Compound	System	Method	Remark	Vacuum work function [eV]
LaNbSe₆	free-standing 2D crystal	LDA	doubtful	5.75
In2Te2S	sheet	PBE+rVV10L	-	5.25
ReSSe	free-standing 2D crystal	PBE	-	4.22
Hf₂Sn₂SSe₇	free-standing 2D crystal	PBE+SOC	-	5.77
WReSe₄	free-standing 2D crystal, +3.6% equibiaxial in-plane strain	PBEsol	-	4.83
HfPtSe₁₀	free-standing 2D crystal, lattice parameters set to HfZrSe₁₀ values	PBE	doubtful	5.02
TiTaS₂Te₂	free-standing 2D crystal, +1% equibiaxial in-plane strain	LDA	-	4.94
ZrTaS₂Te₂	free-standing 2D crystal	PBE	-	4.77